* hcp Re (P63/mmc), at 10 GPa: DFT (PBEsol) ΔV/V -2.387 %
* AlB2-type TiB2 (P6/mmm), at 1.5 GPa: DFT (PBEsol) ΔV/V -0.562 %
* WC-type MoC, at 15 GPa: DFT (PBEsol) ΔV/V -3.667 %
* B2AsSb (P-4m2), at 4 GPa: DFT (PBEsol) ΔV/V -3.063 %
* hexagonal diamond Si (P63/mmc), at 4 GPa: DFT (PBEsol) ΔV/V -3.841 %
* PbSb2O6 (P-31m), at 6 GPa: DFT (PBEsol) ΔV/V -5.679 %
* cristobalite-type BAsO4 (I-4), at 6 GPa: r2SCAN meta-GGA ΔV/V -9.007 %
* CdHgS2 (P3m1), at 4 GPa: DFT (PBEsol) ΔV/V -5.561 %
* omega-phase Ti, at 12 GPa: DFT (PBEsol) ΔV/V -8.297 %
* otavite (CdCO3), at 6 GPa: DFT (PBEsol) ΔV/V -5.449 %
* hexagonal ZnSe, at 0.5 GPa: DFT (PBEsol) ΔV/V -0.729 %
* anatase (TiO2), at 7.5 GPa: DFT (PBEsol) ΔV/V -3.937 %